Simulation summary

a free-standing (011) film of 8 cation layers cut from non-polar orthorhombic (Pbcn) Hf0.5Zr0.5O2, indexed on a 4.9 × 5.7 × 5.2 Å cell, Hf and Zr in alternate planes, with 2 H2O taken up on each face per 38 Å² cell; r2SCAN+rVV10 (remark: not checked against measurements; it may have no barrier to the lower form; sensitive to the arrangement of H; only metastable); mean bond length of O bound to 2 cations (at the face with the higher vacuum level) 2.00 Å; mean Bader charge of O bound to 2 cations (at the face with the higher vacuum level) -1.29 e; mean bond length of O bound to 3 cations (at the face with the higher vacuum level) 2.10 Å; mean Bader charge of O bound to 3 cations (at the face with the higher vacuum level) -1.32 e; mean bond length of OH bound to 1 cation (at the face with the higher vacuum level) 2.00 Å; mean Bader charge of OH bound to 1 cation (at the face with the higher vacuum level) -0.66 e